According to hybrid DFT (HSE06), a silver interstitial in α-quartz SiO2 (lowest-energy structure taken separately for each charge) (remark: a doubtful state; it may have changed its form; not checked against measurements) has a change in formation energy at +2% biaxial strain in the (001) plane (charge -1, Fermi level at the valence band top) of -394 meV.
At the hybrid DFT (HSE06) level, the complex formed by carbon replacing aluminum and fluorine replacing oxygen in α-Al2O3 (lowest-energy structure taken separately for each charge) (remark: the supercell may bias an open shell's anisotropy; a charge isn't stable at this strain; not checked against measurements) shows a change in formation energy at +2% biaxial strain in the (001) plane (charge +1, Fermi level at the valence band top) of 386 meV.
According to hybrid DFT (HSE06), the complex formed by zinc replacing aluminum and a hydrogen interstitial in AlN (lowest-energy structure taken separately for each charge) (remark: a charge isn't stable at this strain; not checked against measurements) has a change in formation energy at +2% biaxial strain in the (001) plane (charge +1, Fermi level at the valence band top) of -61 meV.
According to hybrid DFT (HSE06), the complex formed by nitrogen replacing oxygen and a lithium interstitial in monoclinic HfO2 (lowest-energy structure taken separately for each charge) (remark: the pair may not be bound; a charge isn't stable at this strain; not checked against measurements) has a change in formation energy at +2% biaxial strain in the (001) plane (charge +2, Fermi level at the valence band top) of -165 meV.